Computed values

[PBEsol] IrRuNi₆Si₈ (iridium ruthenium nickel silicide) (space group Pm): avg. NN distance at the Ru site (10 neighbors) = 2.556 Å
[PBEsol] RuZrGe₂Si₂ (space group C2): avg. NN distance at the Ru site (10 neighbors) = 2.729 Å
[PBE] Ni₃RuGeSi₃ (space group Pm): avg. NN distance at the Ru site (10 neighbors) = 2.602 Å
[PBEsol] RuPt₃Ge₂Si₂ (space group Pm): avg. NN distance at the Ru site (10 neighbors) = 2.644 Å
[PBE] Ru₃PtGeSi₃ (space group Pm): avg. NN distance at the Ru site (10 neighbors) = 2.683 Å
[PBEsol] PdRu₃Ge₄ (palladium ruthenium germanide) (space group Pm): avg. NN distance at the Ru site (10 neighbors) = 2.707 Å
[PBE] PtRuNi₂Si₄ (platinum ruthenium nickel silicide) (space group Pm): avg. NN distance at the Ru site (10 neighbors) = 2.615 Å
[PBE] MoRu₂Ge₂Si₄ (space group Cm): avg. NN distance at the Ru site (10 neighbors) = 2.674 Å
[PBEsol] ordered WRuGe₀.₅Si₃.₅ (space group Pm): avg. NN distance at the Ru site (10 neighbors) = 2.614 Å
[r²SCAN] RuPt₂NiSi₄ (ruthenium platinum nickel silicide) (space group Pm): avg. NN distance at the Ru site (10 neighbors) = 2.594 Å